Computed values

At the r2SCAN+rVV10 level, the reaction Ge2H6(g) + H* → GeH3* + GeH4(g) (exchange with a surface group; the molecule's Ge atom gives one of its own H atoms to the leaving group, and takes the surface's) at a surface Si atom on strained Si(001)-2x1:H (+3.0% in-plane, negative for compression) (in-plane supercell area 2.51 nm²) (remark: not checked against measurements) shows an activation energy from the adsorbed state of 1.64 eV, an E_TS relative to separated reactants of 1.26 eV, a reverse barrier from the adsorbed products of 1.57 eV and a ΔE‡_overall, largest rise from any state to a subsequent one, desorption step included of 1.64 eV.
According to r2SCAN+rVV10, the reaction Br* + H* → HBr(g) (recombinative desorption) at two neighbouring atoms of a step's edge (Si-Br and Ge-H) on stepped Si(001)-(2×1) with nonrebonded SB steps, H-terminated except at the reaction site (in-plane supercell area 4.73 nm²) (remark: this method missed its lab check on barriers; a spin crossing wasn't calculated; a state with two lone dangling bonds may have a lower, spin-polarized form; its electronic state is in doubt; no saddle was found) has an activation energy barrier (E_a) of 2.88 eV.
According to optB88-vdW//r2SCAN+rVV10, the reaction phenol → C6H5O* + H* (by C-H scission) on bare Ru(0001) surface (in-plane cell area 1.01 nm²) (remark: r2SCAN+rVV10 missed its lab check on barriers) has an activation barrier from the adsorbed state of 0.88 eV and an E_TS relative to the separated reactants of -1.35 eV.
At the r2SCAN+rVV10 level, the reaction O-H* + SiH2I2 → O-SiHI2* + H2 (first ligand exchange) on low-cristobalite SiO2(101) carrying 4.9 single (Q³) SiOH groups per 100 Å² (A_cell = 1.63 nm²) (remark: this method missed its lab check on barriers) shows an activation energy from the adsorbed state of 1.44 eV, a TS energy relative to isolated reactants of 0.91 eV, a reverse barrier from the adsorbed products of 2.21 eV and an effective activation barrier E_eff (maximum height of any state above any preceding state, desorption included) of 1.44 eV.